First-principles data

Within HISS, V_O near the a-ZrO2/a-Al2O3 interface (0.6 Å into the amorphous ZrO2 from interface 1, at a site bonded to 3 Zr) (remark: one site in one model; not converged with the cell's size; the same calculation in HSE06 missed its lab check) is found to have a defect level (+1/0) above EV of a-ZrO2 of 4.66 eV.